Ba₃O(O₂)₂ (#107) | r2SCAN | shear modulus: 34 GPa | Young's modulus: 87 GPa
VBO₄ (#82) | r2SCAN+U+rVV10 | shear modulus: 26 GPa | Young's modulus: 56 GPa
Mn4SiSb2 (I4/mcm) | r2SCAN | shear modulus: 37 GPa | Young's modulus: 89 GPa
Cr₃Si₅B (#47) | r2SCAN | shear modulus: 188 GPa | Young's modulus: 439 GPa
Rh-In-Al compound Rh₃InAl₂ (#123) | r2SCAN | shear modulus: 95 GPa | Young's modulus: 245 GPa
manganese iron gold nitride MnFe₃AuN₄ (#160) | r2SCAN | shear modulus: 51 GPa | Young's modulus: 137 GPa
KMn5Ge3 (I4/mmm) | r2SCAN | shear modulus: 21 GPa | Young's modulus: 53 GPa
Mg-Pt-Sn compound MgPt₃Sn₅ (#44) | r2SCAN | shear modulus: 36 GPa | Young's modulus: 97 GPa